r2SCAN+rVV10 gives an O atom (in Cl2OV; bonded to V) of the adsorbed product of the step N-H* + VOCl3 → N-VOCl2* + HCl on β-Si3N4(0001) with 6.0 NH2 and 6.0 NH per nm² (coverage 0.67 per nm²) (remark: the product may have lower forms) an internuclear distance of the oxygen-vanadium bond of 1.58 Å and a z − z(top heavy atom of the adsorbate-free surface) of 1.8 Å.